Computed values

FeNbCl8 (space group Cmcm) by r²SCAN+U+rVV10 => calculated electronic band gap 2.31 eV
wurtzite BeO (space group P63mc) by evGW0 => calculated electronic band gap 11.22 eV [expt.: band gap = 10.6 eV]
Tl4Cr8O23(O2) (space group Cm) by r²SCAN+U => calculated electronic band gap 1.29 eV
NbWS (space group P4/nmm) by r²SCAN+rVV10 => calculated electronic band gap 0.00 eV
BaMgI4 (space group I-4) by HSE06 => calculated electronic band gap 4.15 eV
Na2LiAlF6 (space group Fm-3m) by r²SCAN0 => calculated electronic band gap 10.62 eV
PbS (space group P213) by r²SCAN+rVV10 => calculated electronic band gap 1.56 eV [expt.: PbS (phase not stated): band gap = 0.41 eV (bulk value)]
Ho4GeO4 (space group Cmmm) by PBE (remark: 4f levels left out) => calculated electronic band gap 0.00 eV